MS-PBEl predicts that the (110) surface of Mg2PdBi (P4/mmm) (9.3 Å film) has a calculated Eg of 0.00 eV.
LDA gives a (100)-oriented Ti5Ge surface (Cmmm, no. 65) (slab thickness = 5.8 Å) an average DOS within approximately ±0.2 eV of the Fermi level of 1.327 states/eV per atom.
LDA gives Cd substituting for Au in BaAuZn2Ge (I4mm) (1 in 5) (remark: doubtful: it includes the strain energy of another functional's geometry) a substitution energy E_sub of 0.81 eV.
PBEsol gives a (001)-oriented BaNiSi surface (Cmce, no. 64) (slab thickness = 15.0 Å) a calculated Eg of 0.00 eV.
BEEF-vdW predicts that a (110)-oriented Ti2RuAu surface (P4/mmm, no. 123) (slab thickness = 8.6 Å) has a work function of 4.46 eV.
HSE06 predicts that the (11-20) surface of Ru3Pt2Ni (P3m1) (6.8 Å film) has a work function of 4.75 eV.
In experiments on GaN (P63mc), the electron affinity is 4.1 eV (n-type). PBEsol predicts that a (110)-oriented B1 gallium nitride surface (slab thickness = 13.4 Å) has an electron affinity of 4.73 eV.
WC predicts that Si incorporated on the Ga sublattice (Si_Ga) (site 3 of 3) in Ga5Al2As7 (Imm2, no. 44) (1 out of 10) has a calculated largest gap near EF of 0.592 eV and a calculated occupied-unoccupied gap of 0.000 eV.
r2SCAN+D3(BJ) predicts that HfTi5Te18 (P1) has an atomic volume of 27.4 A^3/atom.
Experiment gives bulk BeO (P63mc) a band gap of 10.4 eV. HSE06 predicts that the (0001) surface plane of beryllium oxide (BeO) (P6_3/m, no. 176) (slab thickness = 6.9 Å) has a calculated Eg of 7.45 eV.
HSE06 predicts that HfMoWO9 (P4mm) has a magnetic moment per atom of 0.17 μ_B/atom.
PBEsol predicts that Pd incorporated on the Co sublattice (Pd_Co) in Co2ZrSi2 (I4/mmm, no. 139) (1 out of 10) has an average DOS within approximately ±0.4 eV of the Fermi level of 0.582 states/eV per atom.
PBEsol gives CuAgHgSnS2Se2 (P1, no. 1) a ΔEf of -0.24 eV per atom.
r²SCAN predicts that Ru substituting for Mo in Ti4MoC4N (R-3m) (1 in 4) has a substitution energy E_sub of 1.59 eV.
HSE06 predicts that a (10-10)-oriented Zr3Pt2AuAl3 surface (P-62m, no. 189) (slab thickness = 11.8 Å) (remark: doubtful: it includes the strain energy of another functional's geometry) has a surface energy σ of 2.15 J m-2.
Experimentally, Cd0.8Zn0.2Te (alloy, F-43m) has an optical gap of 1.57 eV (300 K, transmission cut-on energy, optical transmission). DD-PBE0+SOC predicts that a neutral Zn antisite on the Cd site (Zn_Cd) in ordered Cd0.8Zn0.2Te (I-4, no. 82) (30 atoms/cell) has a calculated largest gap near EF of 1.304 eV and a calculated occupied-unoccupied gap of 1.304 eV.